formula, case, theory, remark, result
free-standing (111) slab of polar orthorhombic (Pca21) HfO2 with 5 cation layers, "P ∥ c, 3 NH3(ads) per face, 45 Å² cell", LDA on r2SCAN+rVV10 geometries, not checked against measurements, energy of the crystal that it was cut from relative to the bulk monoclinic (P21/c) phase 48.6 meV per cation
free-standing (101) slab of polar orthorhombic (Pca21) Hf0.5Zr0.5O2 with 6 cation layers, "polarization along the c axis, alternating Hf/Zr layers, bare surfaces", PBEsol on r2SCAN+rVV10 geometries, not checked against measurements, energy of the crystal that it was cut from relative to the bulk monoclinic (P21/c) phase 55.2 meV per cation; vacuum level at the polarization's positive face minus that at its negative face -0.80 eV
a free-standing (001) film of 6 cation layers cut from tetragonal (P42/nmc) ZrO2, "indexed on a 3.6 × 3.6 × 5.2 Å cell, with 1 H2O taken up on each face per 26 Å² cell", r2SCAN+rVV10, not checked against measurements, energy of the crystal that it was cut from relative to the bulk monoclinic (P21/c) phase 60.9 meV per cation